| Compound | Space group | Case | Method | Remark | Result |
|---|---|---|---|---|---|
| hexagonal MoC | P-6m2 | Pd solute, rich limits set by the pure elements or spontaneous vacancies, ignoring other compounds | r²SCAN | not checked against measurements | Mo-rich equilibrium activation enthalpy of interstitial diffusion, with its most stable site as the zero of energy 7.97 eV; C-rich equilibrium activation enthalpy of interstitial diffusion, with its most stable site as the zero of energy 8.40 eV |
| cubic ZrC | Fm-3m | Mn solute, rich limits set by the pure elements or spontaneous vacancies, ignoring other compounds | r²SCAN | not checked against measurements | Zr-rich equilibrium activation enthalpy of interstitial diffusion, with its most stable site as the zero of energy 4.22 eV; C-rich equilibrium activation enthalpy of interstitial diffusion, with its most stable site as the zero of energy 5.36 eV |
| Ta4N5 | I4/m | dissolved Ir, rich limits set by the pure elements or spontaneous vacancies, ignoring other compounds | optB86b-vdW on r2SCAN geometries | not checked against measurements | Ta-rich equilibrium activation enthalpy of interstitial diffusion, with its most stable site as the zero of energy 6.92 eV; N-rich equilibrium activation enthalpy of interstitial diffusion, with its most stable site as the zero of energy 5.71 eV |
| tetragonal IrO2 | P42/mnm | Mn solute, rich limits set by the pure elements or spontaneous vacancies, ignoring other compounds | r²SCAN | not checked against measurements | Ir-rich equilibrium activation enthalpy of interstitial diffusion, with its most stable site as the zero of energy 3.97 eV; O-rich equilibrium activation enthalpy of interstitial diffusion, with its most stable site as the zero of energy 6.83 eV |
| hexagonal Ti5Si3 | P63/mcm | Ge solute, rich limits set by the pure elements or spontaneous vacancies, ignoring other compounds | RPBE on r2SCAN geometries | not checked against measurements | Ti-rich equilibrium activation enthalpy of interstitial diffusion, with its most stable site as the zero of energy 4.10 eV; Si-rich equilibrium activation enthalpy of interstitial diffusion, with its most stable site as the zero of energy 2.41 eV |
| cubic TaC | Fm-3m | Ga solute, rich limits set by the pure elements or spontaneous vacancies, ignoring other compounds | r²SCAN | not checked against measurements | Ta-rich equilibrium activation enthalpy of interstitial diffusion, with its most stable site as the zero of energy 8.56 eV; C-rich equilibrium activation enthalpy of interstitial diffusion, with its most stable site as the zero of energy 9.19 eV |
| hexagonal VN | P-6m2 | In solute, rich limits set by the pure elements or spontaneous vacancies, ignoring other compounds | RPBE on r2SCAN geometries | not checked against measurements; a structure wasn't relaxed in its final electronic state | V-rich equilibrium activation enthalpy of interstitial diffusion, with its most stable site as the zero of energy 10.33 eV; N-rich equilibrium activation enthalpy of interstitial diffusion, with its most stable site as the zero of energy 12.27 eV |
| W2C | P-31m | dissolved Mn, rich limits set by the pure elements or spontaneous vacancies, ignoring other compounds | r²SCAN | not checked against measurements; this route is in doubt | W-rich equilibrium activation enthalpy of interstitial diffusion, with its most stable site as the zero of energy 5.24 eV; C-rich equilibrium activation enthalpy of interstitial diffusion, with its most stable site as the zero of energy 5.28 eV |
| cubic Mo3Si | Pm-3n | Ag solute, rich limits set by the pure elements or spontaneous vacancies, ignoring other compounds | optB86b-vdW on r2SCAN geometries | not checked against measurements | Mo-rich equilibrium activation enthalpy of interstitial diffusion, with its most stable site as the zero of energy 7.50 eV; Si-rich equilibrium activation enthalpy of interstitial diffusion, with its most stable site as the zero of energy 6.27 eV |
| orthorhombic Ni2Si | Pnma | Co solute, rich limits set by the pure elements or spontaneous vacancies, ignoring other compounds | r²SCAN | not checked against measurements | Ni-rich equilibrium activation enthalpy of interstitial diffusion, with its most stable site as the zero of energy 3.90 eV; Si-rich equilibrium activation enthalpy of interstitial diffusion, with its most stable site as the zero of energy 4.56 eV |
| cubic Ni3Si | Pm-3m | Cr solute, rich limits set by the pure elements or spontaneous vacancies, ignoring other compounds | optB86b-vdW on r2SCAN geometries | not checked against measurements | Ni-rich equilibrium activation enthalpy of interstitial diffusion, with its most stable site as the zero of energy 4.39 eV; Si-rich equilibrium activation enthalpy of interstitial diffusion, with its most stable site as the zero of energy 4.37 eV |
| orthorhombic TiSi2 | Fddd | V solute, rich limits set by the pure elements or spontaneous vacancies, ignoring other compounds | r²SCAN | not checked against measurements | Ti-rich equilibrium activation enthalpy of interstitial diffusion, with its most stable site as the zero of energy 2.82 eV; Si-rich equilibrium activation enthalpy of interstitial diffusion, with its most stable site as the zero of energy 4.41 eV |
| trigonal Ta2N | P-31m | Rh solute, rich limits set by the pure elements or spontaneous vacancies, ignoring other compounds | PBEsol on r2SCAN geometries | not checked against measurements; a lower, disordered structure isn't counted; this route is in doubt | Ta-rich equilibrium activation enthalpy of interstitial diffusion, with its most stable site as the zero of energy 4.68 eV; N-rich equilibrium activation enthalpy of interstitial diffusion, with its most stable site as the zero of energy 6.27 eV |
| orthorhombic ZrSi2 | Cmcm | Ge solute, rich limits set by the pure elements or spontaneous vacancies, ignoring other compounds | r²SCAN | not checked against measurements | Zr-rich equilibrium activation enthalpy of interstitial diffusion, with its most stable site as the zero of energy 5.44 eV; Si-rich equilibrium activation enthalpy of interstitial diffusion, with its most stable site as the zero of energy 4.65 eV |
| Nb | Im-3m | dissolved Be | r²SCAN | this method missed its lab check | Q_int (equilibrium, from the most stable site) 1.62 eV |
| orthorhombic IrSi | Pnma | Co solute, rich limits set by the pure elements or spontaneous vacancies, ignoring other compounds | RPBE on r2SCAN geometries | not checked against measurements | Ir-rich equilibrium activation enthalpy of interstitial diffusion, with its most stable site as the zero of energy 2.55 eV; Si-rich equilibrium activation enthalpy of interstitial diffusion, with its most stable site as the zero of energy 3.88 eV |
| TaN | P-62m | dissolved Co, rich limits set by the pure elements or spontaneous vacancies, ignoring other compounds | PBEsol on r2SCAN geometries | not checked against measurements; may not be converged with the cell's size; this route is in doubt | Ta-rich equilibrium activation enthalpy of interstitial diffusion, with its most stable site as the zero of energy 3.86 eV; N-rich equilibrium activation enthalpy of interstitial diffusion, with its most stable site as the zero of energy 6.55 eV |
| cubic RuSi | Pm-3m | V solute, rich limits set by the pure elements or spontaneous vacancies, ignoring other compounds | r²SCAN | not checked against measurements; the lone guest isn't fully relaxed; this route is in doubt | Ru-rich equilibrium activation enthalpy of interstitial diffusion, with its most stable site as the zero of energy 7.25 eV; Si-rich equilibrium activation enthalpy of interstitial diffusion, with its most stable site as the zero of energy 7.52 eV |
| TiSi | Pnma | dissolved Ir, rich limits set by the pure elements or spontaneous vacancies, ignoring other compounds | RPBE on r2SCAN geometries | not checked against measurements | Ti-rich equilibrium activation enthalpy of interstitial diffusion, with its most stable site as the zero of energy 5.26 eV; Si-rich equilibrium activation enthalpy of interstitial diffusion, with its most stable site as the zero of energy 4.25 eV |
| orthorhombic Mo2C | Pbcn | Rh solute, rich limits set by the pure elements or spontaneous vacancies, ignoring other compounds | r²SCAN | not checked against measurements | Mo-rich equilibrium activation enthalpy of interstitial diffusion, with its most stable site as the zero of energy 4.96 eV; C-rich equilibrium activation enthalpy of interstitial diffusion, with its most stable site as the zero of energy 5.21 eV |
| hexagonal Hf | P63/mmc | Mn solute | RPBE on r2SCAN geometries | the same calculation in r2SCAN missed its lab check | Q_int (equilibrium, from the most stable site) 1.57 eV |
| cubic TiC | Fm-3m | Ir solute, rich limits set by the pure elements or spontaneous vacancies, ignoring other compounds | PBEsol on r2SCAN geometries | not checked against measurements | Ti-rich equilibrium activation enthalpy of interstitial diffusion, with its most stable site as the zero of energy 6.91 eV; C-rich equilibrium activation enthalpy of interstitial diffusion, with its most stable site as the zero of energy 7.58 eV |
| hexagonal ZrB2 | P6/mmm | Pd solute, rich limits set by the pure elements or spontaneous vacancies, ignoring other compounds | PBEsol on r2SCAN geometries | not checked against measurements; may not be converged with the cell's size; this route is in doubt | Zr-rich equilibrium activation enthalpy of interstitial diffusion, with its most stable site as the zero of energy 8.56 eV; B-rich equilibrium activation enthalpy of interstitial diffusion, with its most stable site as the zero of energy 9.07 eV |
| hexagonal MoP | P-6m2 | Sn solute, rich limits set by the pure elements or spontaneous vacancies, ignoring other compounds | r²SCAN | not checked against measurements | Mo-rich equilibrium activation enthalpy of interstitial diffusion, with its most stable site as the zero of energy 9.01 eV; P-rich equilibrium activation enthalpy of interstitial diffusion, with its most stable site as the zero of energy 7.59 eV |